Simulation summary

We ran r2SCAN molecular dynamics on the recoil ejection of OH from the surface of (-111) facet of monoclinic HfO2 with an added HBr loading of 0.8 per nm² on the formerly bare surface (single 7.527 eV recoil event, entire OH fragment knocked perpendicularly away from the surface, initially held by 2 O–Hf bonds with its O atom 1.11 Å lower than the highest atom, lateral cell area 1.31 nm², 0 K) and found that its ΔE_pot(t = 5.97 fs) is 1.15 eV, its ΔE_pot(t = 12.69 fs) is 2.89 eV, its ΔE_pot(t = 20.54 fs) is 4.15 eV, its ΔE_pot(t = 29.46 fs) is 5.14 eV, its ΔE_pot(t = 41.46 fs) is 5.78 eV and its ΔE_pot(t = 54.62 fs) is 6.00 eV. When one impact of a neutral 35 eV Ar atom on rearranged form of bare β-Si3N4(0001) (incident along the normal, aimed at a point 0.1 Å from the highest Si atom, on a line that passes 0.10 Å from Si 0.6 Å below the top and 1.66 Å from N at the top, slab at 0 K, depths below the host's highest atom, negative above it) is calculated with r2SCAN molecular dynamics (remark: one trajectory, not a mean), the ΔE_pot(t = 1 fs) is -0.02 eV, the ΔE_pot(t = 6 fs) is 0.06 eV, the ΔE_pot(t = 11 fs) is 0.81 eV, the ΔE_pot(t = 16.2 fs) is 4.69 eV, the ΔE_pot(t = 22.2 fs) is 19.59 eV and the ΔE_pot(t = 23.5 fs) is 18.71 eV. When the recoil ejection of AlCl from the surface of initially bare α-Al2O3(0001), then modified (O replaced by 2 Cl: 2.9 per nm²) (kick along the outward normal to the group fragment of 1 Al and 1 Cl as a whole, which has 2 Al-O and 2 Al-Cl bonds to the surface and whose Al lies 1.64 Å below the highest atom, 1.37 nm² cell at 0 K, one trajectory after a recoil of 9.496 eV) is calculated with r2SCAN molecular dynamics (remark: may be off, as the trajectory didn't conserve energy well), the ΔE_pot(t = 104.2 fs) is 5.32 eV, the ΔE_pot(t = 127.23 fs) is 5.26 eV and the ΔE_pot(t = 149.17 fs) is 6.24 eV.